Computed values

one additional Ga atom in an amorphous SiO2 network carrying one OH group per six Si atoms, charge state q = 0, lowest-energy site per supercell, averaged over supercells by r²SCAN (remark: the glass is a bond-switching model) -> Bader effective charge of Ga, positive for electron loss 1.10 e, total magnetic moment 1 μB
bare β-Si3N4 (10-10) surface, Ga atom (in a molecule with no bond to the surface; bonded to 2 C) of intact adsorbed GaMe3, 0.76 nm⁻² coverage by r²SCAN on r²SCAN+rVV10 geometries (remark: partly dissociated, with a bond stretched by over 18%; at best metastable, as a reacted form is lower; less sure, as electrons probably drifted into a level that the hole pulls down; a charge-transfer final state, so the main line may lie higher) -> Bader charge on core-ionised Ga, counting the hole's positive charge 1.26 e, ΔN_Bader of the adsorbate (core-hole state minus ground state, overestimates charge transfer) 0.50